Calculated properties

With ωB97M-V/SMD//B3LYP-D4, we obtain for aq. H2SO5 oxidation of Si(OH)3-GeH3 (Si-Ge bond, SiGe cluster model) (stepwise oxidation mechanism, with 3 additional explicit waters, etchant as a preformed complex at 1 M) (remark: this method missed its lab check) a free energy of the pre-reaction complex with respect to the isolated reactants at 25 °C of 15.6 kJ mol⁻¹, a free energy of TS1 with respect to the isolated reactants at 25 °C (Si–O formation with 2 H transfers) of 59.3 kJ mol⁻¹, a ΔG of the adduct intermediate with respect to the separate reactants at 25 °C of 51.0 kJ mol⁻¹, a Gibbs free energy of TS2 relative to separated reactants (Ge–O formation, Si–Ge cleavage, O–O cleavage and 2 H transfers, 25 °C) of 84.2 kJ mol⁻¹ and a ΔG(separated reactants → product complex) at 25 °C of -471.9 kJ mol⁻¹.

With rev-vdW-DF2, we obtain for the bond-breaking step that turns adsorbed SiF3CH3 into adsorbed SiF2CH3 plus fluorine adatom on Co/Si-terminated CoSi2(110) a dTS(Si-F), breaking bond of 1.76 Å, an imaginary frequency of the transition state (magnitude, rigid slab) of 65 cm⁻¹, a q_ads(TS), net Bader charge of -0.48 e and a ΔZPE‡ (forward) of -0.04 eV.